| Formula | Space group | System | Method | Result |
|---|---|---|---|---|
| rhombohedral Ni2 Rh1 Sc4 Zn1 | R-3m | Ru-on-Rh substitution, 1 of 4 replaced | HSE06 | density of states within about 0.4 eV of the Fermi energy 0.461 states/eV per atom |
| orthorhombic Ag1 Au2 Pd5 | Pbam | neutral Au vacancy, 32-atom simulation cell | optB88-vdW | density of states within about 0.4 eV of the Fermi energy 1.107 states/eV per atom |
| cubic La1 Mg1 Rh4 | F-43m | neutral La vacancy, 24-atom simulation cell | SCAN+rVV10 | density of states within about 0.4 eV of the Fermi energy 1.008 states/eV per atom |
| A15 V3Al | - | As-on-Al substitution, x_As = 25% | TASK | density of states within about 0.4 eV of the Fermi energy 1.033 states/eV per atom; spin polarization near the Fermi level -24.85 %; net spin magnetic moment per cell 5.801 Bohr magnetons; max. atomic spin moment ms 0.409 Bohr magnetons |